With DFT-r2SCAN, we obtain for diffusion of interstitial Pd in carbon (space group Fd-3m, cubic) (path: the lowest for long-range travel, charge 0) a migration energy ΔE_m of 4.17 eV. With DFT-r2SCAN, we obtain for the Ru adatom on the Ru/Si-terminated (110) surface of CsCl-type RuSi (bulk-terminated surface) (remark: this method missed its lab check on pure metals' adatoms; its lowest form is Ru on Si's site plus Si adatom; uses lower magnetic states in which it wasn't relaxed) a migration barrier along [001] of 0.91 eV, a Q_∥ (E_f + E_m) for diffusion parallel to [001], stoichiometric crystal at 300 °C of 4.03 eV, a saddle-point energy for migration along [001] relative to the path's lowest metastable state of 0.85 eV, a barrier height for migration crosswise to [001] of 1.31 eV, an E_f + E_m, diffusion ⊥ [001], stoichiometric, 300 °C of 4.44 eV and a migration barrier across [001] relative to the lowest metastable state on the path of 1.26 eV. Calculations on the Pd surface vacancy on Fe2P-structured Pd2Si(10-11) with Pd termination (most stable termination, unreconstructed) with RPBE (remark: the same calculation in r2SCAN missed its lab check on pure metals' adatoms; a lower path may exist; the crystal distorts easily, so it may depend on the cell; the path runs obliquely to this direction) yield a migration barrier along [010] of 1.49 eV, a Q_∥ (E_f + E_m) for diffusion parallel to [010], stoichiometric crystal at 300 °C of 1.83 eV, a barrier height for migration crosswise to [010] of 1.49 eV and an E_f + E_m, diffusion ⊥ [010], stoichiometric, 300 °C of 1.83 eV. With RPBE, we obtain for the Rh adatom on the Rh/Si-terminated (010) surface of MnP-type RhSi (bulk-terminated surface) (remark: the same calculation in r2SCAN missed its lab check on pure metals' adatoms) a migration barrier along [100] of 0.93 eV and a Q_∥ (E_f + E_m) for diffusion parallel to [100], stoichiometric crystal at 300 °C of 1.27 eV. With RPBE, we obtain for the Si vacancy on the Zr-terminated (110) surface of CuAl2-type Zr2Si (most stable termination, unreconstructed) (remark: the same calculation in r2SCAN missed its lab check on pure metals' adatoms; its lowest form is Zr vacancy plus Zr on Si's site; this ideal face wouldn't be stable in equilibrium) a migration barrier along [001] of 0.66 eV, a Q_∥ (E_f + E_m) for diffusion parallel to [001], stoichiometric crystal at 300 °C of 2.07 eV, a saddle-point energy for migration along [001] relative to the path's lowest metastable state of 0.62 eV, a barrier height for migration crosswise to [001] of 1.24 eV, an E_f + E_m, diffusion ⊥ [001], stoichiometric, 300 °C of 2.64 eV and an E_TS − E(unreconstructed defect) for migration across [001] of 1.19 eV. With RPBE, we obtain for the Al vacancy on Al/Nb-terminated D022 Al3Nb(112) (ideal cut) (remark: the same calculation in r2SCAN missed its lab check on pure metals' adatoms; its lowest form is Nb vacancy plus Nb on Al's site) a migration barrier along [11-1] of 1.56 eV, a Q_∥ (E_f + E_m) for diffusion parallel to [11-1], stoichiometric crystal at 300 °C of 2.89 eV, a saddle-point energy for migration along [11-1] relative to the path's lowest metastable state of 1.09 eV, a barrier height for migration crosswise to [11-1] of 1.22 eV, an E_f + E_m, diffusion ⊥ [11-1], stoichiometric, 300 °C of 2.56 eV and a migration barrier across [11-1] relative to the lowest metastable state on the path of 0.75 eV. Calculations on vacancy-assisted Co migration in hafnium nitride (space group Fm-3m, cubic) (substitutional on the Hf site, paired with V_Hf) with HSE06 on r²SCAN geometries (remark: not checked against measurements; a hybrid on so coarse a k-mesh is unreliable in a metal; activation energies built on it missed their lab check) yield an E_m (3D) of 3.61 eV and an energy of the highest solute–vacancy exchange transition state above the lowest-energy solute–vacancy pair of 3.61 eV. With RPBE, we obtain for diffusion of the Mo vacancy along the coincidence interface of tetragonal MoSi2(110) with β-Si3N4(0001) (3:1 coincidence cell, rotation angle 29.9°, Si3N4 strained by 3.1% and 2.8%) (remark: the same calculation in r2SCAN missed its lab check; an idealized interface) a migration barrier along [-111] of 3.18 eV, an in-plane diffusion barrier normal to [-111] of 3.18 eV, an excess migration barrier over bulk for the easiest direction of -2.15 eV and a migration barrier in the easiest direction minus the bulk's, plus the segregation energy of -3.99 eV. With DFT-r2SCAN, we obtain for vacancy-assisted Hf migration in titanium disilicide (space group Fddd, orthorhombic) (on the Ti sublattice, in a pair with one Ti vacancy, cell setting with a < b < c) (remark: not checked against measurements; an upper bound; activation energies built on it missed their lab check) a migration energy along [011] of 4.00 eV, an upper bound on the 3D migration barrier of 4.22 eV and an energy of the highest solute–vacancy exchange transition state above the lowest-energy solute–vacancy pair of 3.88 eV. With DFT-PBEsol, we obtain for diffusion of interstitial Cr in quartz (silica) (space group P3_221, trigonal) (path: the lowest for long-range travel along one line, charge 0) (remark: not checked against measurements) a migration energy ΔE_m of 0.84 eV. Calculations on a Si interstitial in pentatitanium trisilicide (space group P6_3/mcm, hexagonal) with DFT-PBEsol (remark: the same calculation in r2SCAN missed its lab check on diffusion in compounds; a lower path may exist) yield an E_m in the basal plane of 4.59 eV and an activation enthalpy of diffusion perpendicular to c, ΔH_f + ΔH_m, at stoichiometry and 300 °C of 6.04 eV. With RPBE, we obtain for diffusion of the Co self-interstitial along the coincidence interface of B20 CoSi(001) with N-terminated TiN(111) (6:15 coincidence cell, rotation angle 0°, TiN strained by 1.5% and -2.4%) (remark: the same calculation in r2SCAN missed its lab check; an idealized interface; a path might leave an antisite behind; not relaxed in its magnetic state; may depend on the cell's width; the interface was relaxed in a higher electronic state) a migration barrier along [100] of 2.07 eV, a migration barrier along [010] of 2.07 eV, an excess migration barrier over bulk for the easiest direction of 0.85 eV and a migration barrier in the easiest direction minus the bulk's, plus the segregation energy of -3.48 eV. With DFT-r2SCAN, we obtain for the Lu adatom on Al/Lu-terminated C15 Al2Lu(110) (ideal cut, lowest-energy termination) (remark: this method missed its lab check on pure metals' adatoms; its lowest form is Lu on Al's site plus Al adatom; uses lower magnetic states in which it wasn't relaxed; a lower electronic state may exist; this ideal face wouldn't be stable in equilibrium) a migration barrier along [-110] of 1.82 eV, a Q_∥ (E_f + E_m) for diffusion parallel to [-110], stoichiometric crystal at 300 °C of 2.29 eV and a saddle-point energy for migration along [-110] relative to the path's lowest metastable state of 1.50 eV. Calculations on diffusion of interstitial W in ditantalum nitride (space group P-31m, trigonal) with PBEsol on r²SCAN geometries (remark: not checked against measurements; a lower, disordered structure isn't counted) yield an E_m in the (001) plane of 0.93 eV, an E_m (3D) of 1.20 eV and a transition-state solution energy of W, highest saddle, vs. elemental bulk W of 9.93 eV. With PBEsol on r²SCAN geometries, we obtain for Ta vacancy hopping in tantalum carbide (space group Fm-3m, cubic) (matrix self-diffusion) (remark: not checked against measurements; activation energies built on it missed their lab check) an E_m (3D) of 5.70 eV. With DFT-PBEsol, we obtain for diffusion of interstitial C in face-centered cubic platinum (path: the lowest for long-range travel) a migration energy ΔE_m of 1.08 eV. Calculations on vacancy-assisted Ag migration in scandium trialuminide (space group Pm-3m, cubic) (substitutional on the Al site, paired with V_Al) with DFT-r2SCAN (remark: not checked against measurements; activation energies built on it missed their lab check) yield an E_m (3D) of 1.09 eV and an energy of the highest solute–vacancy exchange transition state above the lowest-energy solute–vacancy pair of 1.05 eV. With DFT-PBEsol, we obtain for a single Ni vacancy on Ni3Si(110) (L1_2 phase, Ni/Si termination) (most stable termination, unreconstructed) (remark: the same calculation in r2SCAN missed its lab check on pure metals' adatoms; a lower path may exist) a barrier height for migration crosswise to [001] of 1.94 eV and an E_f + E_m, diffusion ⊥ [001], stoichiometric, 300 °C of 2.44 eV. Calculations on Ga migration by the interstitial mechanism in wurtzite AlN (space group P63mc) (path: the lowest for long-range travel within one plane, charge +1) with DFT-PBEsol (remark: not checked against measurements) yield a migration energy ΔE_m of 0.38 eV. With DFT-PBEsol, we obtain for Co–vacancy pair on the Si sublattice in cobalt disilicide (space group Fm-3m, cubic) (remark: the same calculation in r2SCAN missed its lab check on diffusion in compounds; its lowest form is 2 × Si vacancy plus Co interstitial; a lower path may exist) a migration energy ΔE_m of 2.01 eV, an activation enthalpy of diffusion, ΔH_f + ΔH_m, at stoichiometry and 300 °C of 6.75 eV and a transition-state energy referenced to the unreconstructed defect of 1.62 eV. With DFT-HSE06, we obtain for C migration by the interstitial mechanism in BN (space group F-43m) (path: the lowest for long-range travel, charge +2) (remark: not checked against measurements) a migration energy ΔE_m of 1.61 eV, a volume of migration, defined as +∂E_m/∂p of 0.4 Å^3, a minimum ∂E_m/∂ε_biax over orientations, (001) plane, tensile strain positive of -76 meV/%, a biaxial strain sensitivity of the activation energy for migration, (001) plane, tension positive, signed maximum over orientations of 102 meV/%, a lowest (signed) strain coefficient of the migration energy among orientations, under uniaxial tension along [110] of -138 meV/% and a max. dE_m/dε over orientations (uniaxial stress ∥ [110], tensile ε > 0) of 62 meV/%. With DFT-r2SCAN, we obtain for diffusion of interstitial B in B1 titanium carbide (path: the lowest for long-range travel) (remark: not checked against measurements) a migration energy ΔE_m of 1.33 eV, a volume of migration, defined as +∂E_m/∂p of 3.6 Å^3, a minimum ∂E_m/∂ε_biax over orientations, (001) plane, tensile strain positive of -185 meV/%, a biaxial strain sensitivity of the activation energy for migration, (001) plane, tension positive, signed maximum over orientations of -40 meV/%, a lowest (signed) strain coefficient of the migration energy among orientations, under uniaxial tension along [100] of -74 meV/% and a max. dE_m/dε over orientations (uniaxial stress ∥ [100], tensile ε > 0) of 42 meV/%. With RPBE on r²SCAN geometries, we obtain for Al migration by the vacancy mechanism in ZrB2 (space group P6/mmm) (on Zr's site, paired with a vacancy of Zr) (remark: not checked against measurements; activation energies built on it missed their lab check) an E_m in the (001) plane of 4.77 eV, an upper bound on the 3D migration barrier of 7.91 eV and an energy of the highest solute–vacancy exchange transition state above the lowest-energy solute–vacancy pair of 1.00 eV. With RPBE, we obtain for the Al vacancy on Al-terminated L12 Al3Lu(110) (most stable termination, unreconstructed) (remark: the same calculation in r2SCAN missed its lab check on pure metals' adatoms; this ideal face wouldn't be stable in equilibrium) a migration barrier along [001] of 0.60 eV, a Q_∥ (E_f + E_m) for diffusion parallel to [001], stoichiometric crystal at 300 °C of 0.76 eV and a saddle-point energy for migration along [001] relative to the path's lowest metastable state of 0.49 eV. Calculations on diffusion of the Si self-interstitial along the (103)[010] symmetric tilt grain boundary in C11b WSi2 with DFT-PBEsol (remark: not checked against measurements) yield a migration barrier along [010] of 0.51 eV, a migration barrier along [-301] of 2.06 eV, an excess migration barrier over bulk for the easiest direction of 0.08 eV and a migration barrier in the easiest direction minus the bulk's, plus the segregation energy of -1.57 eV. Calculations on a W interstitial in Al5W (space group P6_322, hexagonal) with DFT-PBEsol (remark: the same calculation in r2SCAN missed its lab check on diffusion in compounds; its lowest form is W on Al's site plus Al interstitial; a lower path may exist; may depend on the cell's size) yield an E_m in the basal plane of 1.14 eV, an activation enthalpy of diffusion perpendicular to c, ΔH_f + ΔH_m, at stoichiometry and 300 °C of 6.93 eV, a transition-state energy for basal-plane migration, referenced to the unreconstructed defect of 0.34 eV, a migration energy along the c axis of 1.14 eV, an activation enthalpy for diffusion parallel to c, ΔH_f + ΔH_m, at stoichiometry and 300 °C of 6.93 eV and an E_m (∥ c) from the lowest metastable minimum on the path of 0.83 eV. Calculations on diffusion of the pair of substitutional Cu and a vacancy on Ti sites in bulk rock-salt TiN with RPBE (remark: not checked against measurements) yield an activation barrier for migration of 2.62 eV. With DFT-r2SCAN, we obtain for the Al adatom on Al/Mo-terminated A15 Mo3Al(100) (most stable termination, unreconstructed) (remark: this method missed its lab check on pure metals' adatoms; may include the magnetism of the slab's underside; uses lower magnetic states in which it wasn't relaxed; this ideal face wouldn't be stable in equilibrium) an activation energy for migration along the slower of two orthogonal surface axes of 1.33 eV and an E_mig along the faster of two orthogonal surface directions of 1.22 eV. Calculations on diffusion of the Al self-interstitial in bulk CsCl-type NiAl with DFT-r2SCAN (remark: not checked against measurements; the defect's lowest form includes an antisite, and might come apart) yield an activation barrier for migration of 0.37 eV. With DFT-r2SCAN, we obtain for the Zr vacancy on Si-terminated C49 ZrSi2(021) (bulk-terminated surface) (remark: this method missed its lab check on pure metals' adatoms; its lowest form is Si vacancy plus Si on Zr's site; a lower path may exist; a lower form of the defect may exist; may not be converged with the cell's size; another, rearranged cut of this plane is lower; this ideal face wouldn't be stable in equilibrium) a migration barrier along [100] of 3.17 eV, a Q_∥ (E_f + E_m) for diffusion parallel to [100], stoichiometric crystal at 300 °C of 3.72 eV, a saddle-point energy for migration along [100] relative to the path's lowest metastable state of 2.39 eV and an E‡ for migration parallel to [100], relative to the unreconstructed defect configuration of 2.59 eV. With optB86b-vdW on r²SCAN geometries, we obtain for Co migration by the vacancy mechanism in Ta (space group Im-3m) (on Ta's site, paired with a vacancy of Ta) (remark: not checked against measurements) an E_m (3D) of 1.51 eV, an energy of the highest solute–vacancy exchange transition state above the lowest-energy solute–vacancy pair of 1.51 eV and a binding energy of the solute–vacancy pair (positive values mean binding) of 0.39 eV. Calculations on diffusion of interstitial O in zinc-blende gallium phosphide (space group F-43m, cubic) (path: the lowest for long-range travel, charge 0) with DFT-HSE06 (remark: not checked against measurements) yield a migration energy ΔE_m of 2.51 eV, a volume of migration, defined as +∂E_m/∂p of -1.0 Å^3, a minimum ∂E_m/∂ε_biax over orientations, (001) plane, tensile strain positive of -15 meV/%, a biaxial strain sensitivity of the activation energy for migration, (001) plane, tension positive, signed maximum over orientations of 50 meV/%, a lowest (signed) strain coefficient of the migration energy among orientations, under uniaxial tension along [110] of -8 meV/% and a max. dE_m/dε over orientations (uniaxial stress ∥ [110], tensile ε > 0) of 42 meV/%.